First-principles data

Task: estimate the r²SCAN result for the (100) face of intermetallic Ta5Pt [C2/m, no. 12] (d_slab = 9.6 Å) (remark: doubtful: the cells may differ in a second way, such as a distortion that only some of them made, so their differences needn't come from the stated change).
Answer: work function Φ 4.0 eV

Q: What does LDA give for the (0001) surface of Sr2PtSn6 [P-3m1] (18.0 Å film) (remark: doubtful: the cells may differ in a second way, such as a distortion that only some of them made, so their differences needn't come from the stated change)?
A: The work function Φ is 4.6 eV.

Task: estimate the r²SCAN+D3(BJ) result for the (10-11) face of Y4SeS2 [R-3m, no. 166] (d_slab = 13.3 Å).
Answer: work function Φ 3.4 eV

Q: What does r²SCAN give for the (110) face of intermetallic MgSc2Ni [P4/mmm, no. 123] (d_slab = 4.5 Å)?
A: The work function Φ is 3.4 eV.